Crystal  Space group  System  Functional  Remark  Result
bare Ru(0001) slab  -  reaction [C2H5O]* + RuCp2 → C5H5* + [C2H5O]Ru(C5H5) (RuCp2 = bis(cyclopentadienyl)ruthenium) at a full inhibitor layer of ethanol (bound by EtOH → C2H5O* + ½ H2; 5.7 per nm²), less one molecule per cell,, 1.57 nm² cell  rev-vdW-DF2//r2SCAN+rVV10  not checked against measurements; a lower path may exist; an inhibitor lifts off the surface, over an unknown barrier; from a constrained structure, not a true saddle  ΔETS (vs. separated reactants) 1.50 eV; surface reaction barrier starting from the adsorbed state 2.04 eV
isolated Ga atom on defective free-standing ML 1H-NbS₂ (one V_S, upper S sublayer)  -  where it lands from above  rev-vdW-DF2  the same calculation in r2SCAN+rVV10 missed its lab check  z coordinate relative to the sheet's mid-plane 2.99 Å
HI(ads) on Si-terminated WSi₂(112), tetragonal phase  -  -  rev-vdW-DF2  this method missed its lab check; some starts fell apart, so it may be short-lived  adsorbate binding energy (negative = attractive) -0.34 eV
gaseous [(CuF)2]⁻  -  doublet, anion of: copper monofluoride dimer  ωB97X-D3(BJ)  -  least positive copper partial atomic charge (Hirshfeld) -0.23 e; maximum Cu partial atomic charge (Hirshfeld) 0.17 e; least positive fluorine partial atomic charge (Hirshfeld) -0.53 e; maximum F partial atomic charge (Hirshfeld) -0.41 e; minimum Hirshfeld spin population on any Cu atom 0.06; max. Hirshfeld spin on any one Cu atom 0.89
Mo((CH3)3CN)2(N(CH3)2)2 adsorbed on Mo(321) precovered with 5.4 Al per nm²  -  1.67 nm² cell  rev-vdW-DF2  -  q_Bader(ads) -2.00 e; ΔΦ_ads -1.04 eV; harmonic ν_max of the adsorbate 3115 1/cm
amorphous In-Ga-Zn oxide (In:Ga:Zn = 2:1:3)  -  O atom (bonded to 2 In and 1 Ga at 1.82 to 2.29 Å), defect-free, quenched sample 2  HSE06 on r2SCAN geometries  such values missed their lab check; a learned potential made the glass  oxygen-17 quadrupolar coupling C_Q 5.28 MHz
(101)-oriented α-cristobalite SiO₂ with a single-silanol surface concentration of 4.9 × 10¹⁴ cm⁻²  -  O atom (in C7H5O2Ru; bonded to C; one of 2 alike) of the adsorbed product of the step O-H* + RuCpEt(CO)2 → O-Ru(C5H5)(CO)2* + C2H6, coverage 0.61 per nm²  HSE06 ΔSCF on r2SCAN+rVV10 geometries  not checked against measurements; the product may have lower forms  core-level O 1s binding-energy shift (relative to O bonded to C in gaseous RuCpEt(CO)2) 0.83 eV
La₃Ni₂B₂N₃  No. 139  r2SCAN structure  PBEsol + Boltzmann transport with a constant mean free path  the same calculation in r2SCAN missed its lab check; so anisotropic that a polycrystal's value can lie far from the mean  ordinary Hall coefficient for B ∥ a and ωcτ ≪ 1 at 295 K (RH < 0 for electrons) -4.09 ×10⁻¹⁰ m³/C; initial slope dρ_H/dB of the ordinary Hall resistivity at 295 K for B ∥ c (negative if electron-like) -1.36 ×10⁻¹⁰ m³/C; ordinary Hall effect (OHE) coefficient averaged over orientations at 295 K (weak field, negative for electrons) -3.18 ×10⁻¹⁰ m³/C